Calculated properties

LaSeF(0001) [P63/mmc] with an Al(111) [Fm-3m] overlayer by r2SCAN+rVV10 (remark: this method failed a lab check: work of separation) -> work of separation 0.523 J/m^2
Si3N4(10-10) [P31c] with an YScO3(100) [Pnma] overlayer, lattice match 2 by r2SCAN+rVV10 -> work of separation 3.67 J/m^2, smallest cross-interface atomic separation 1.64 Å, interface dipole Δ -3.10 eV